Computed values

[r2SCAN meta-GGA] A-type La2O3, H_i-Ge_La associate, charge +2, C1 symmetry, atom: the defect's H, with 1 O and 3 La as neighbours: H...O separation to the closest acceptor toward which the O-H bond is directed = 1.94 angstrom, O···O distance to the nearest acceptor that the O–H bond points toward = 2.82 angstrom, O–H···O bond angle for the closest acceptor that O–H points towards = 149 deg